DFT results

rock salt RbF in Fm-3m, (001) slab, film thickness 17.2 Å; AM05 (remark: doubtful); calculated min. direct gap 5.519 eV [experimental value: bulk RbF (cubic NaCl, Fm-3m): band gap = 10.0 eV]
FeMn in Pm-3m; GGA-PBEsol (remark: doubtful: the cells may differ in a second way, such as a distortion that only some of them made, so their differences needn't come from the stated change); DOS within ~0.2 eV of EF 1.095 states/eV per atom
diamond cubic Si in Fd-3m, (001) slab, hydrogen-terminated film, 12.2 Å thick; r²SCAN; VBM depth below vacuum 5.1 eV
K2Au2GeSe4 in Fddd, (001) slab, film thickness 11.8 Å; MACE-MPA-0+D3(BJ) (machine-learned potential); surface energy 0.3 J/m²